- GaAl4P5 [Imm2], (100) surface, 5.8 Å film: r2SCAN ionization energy 5.74 eV
- W4S3O5, neutral O vacancy (site 4 of 4) in a sheet, 36-atom cell: LDA (remark: doubtful) ionization energy 5.41 eV
- wurtzite HgTe [P63mc], (10-10) surface, 16.0 Å film: r2SCAN+D4 ionization energy 5.00 eV [measured: HgTe (F-43m): ionisation energy 5.5 eV (photoelectric threshold)]
- WZ AlAs(11-20) slab, 10.0 Å slab: HSE06@PBE ionization energy 5.85 eV [measured: AlAs (F-43m): ionisation energy 6 eV]
- Sc2InN3 [P-3m1], (10-10) surface, 8.4 Å film: PBEsol ionization energy 3.73 eV
- Si2CGe(100) slab [Pmn21], 9.9 Å slab: PBE+D3 ionization energy 4.85 eV
- YAlO3, (11-20) thin film, thickness ≈ 8 Å, indices referred to the ordered cell: BLYP ionization energy 6.18 eV
- Zr2PtSe2S4, 2D form: r2SCAN ionization energy 6.37 eV
- InI, (001) thin film, roughly 12 Å in thickness, outermost In sites occupied by Au: PBEsol ionization energy 5.48 eV
- CsInTe3 [P21/c], (010) surface, 19.9 Å film: PBE ionization energy 4.26 eV
- rock-salt LiCl [Fm-3m], (001) surface, 12.8 Å film: HSE06@PBE ionization energy 8.02 eV
- AlBr3 [C2/m], 2D form, 1-layer-thick film: HSE06@PBE ionization energy 7.80 eV
- Hg2Zn3S5, (11-20) film, about 8 Å thick (on the ordered crystal's own axes), with Se for the outermost S: r2SCAN+rVV10 ionization energy 6.02 eV
- ordered Sn0.5Si0.5O2(110) slab [C2221], 15.3 Å slab: PBE0@PBE ionization energy 10.06 eV
- AgTaO3 [R-3c], (11-20) surface, 8.2 Å film: PBEsol ionization energy 5.88 eV
- Na3AsS4(001) slab [I-43m], 17.5 Å slab: HSE06@PBE ionization energy 6.66 eV